First-principles data

Task: estimate the PBEsol ΔSCF on r²SCAN+rVV10 geometries result for a surface Ni atom (bonded to H and 4 Si, and to Si of the adsorbate; 0.2 Å above the adsorbate-free surface's top heavy atom) beside intact adsorbed SiH2(NEt2)2 on bare NiSi (010) substrate (Pnma axes, b < a, c) (surface coverage 0.44 nm⁻²) (remark: its lab check passed, but had no case like this; the thin slab distorts; the surface is metastable, as it has a lower form).
Answer: Ni 2p3/2 core-level shift with respect to the substrate line 0.00 eV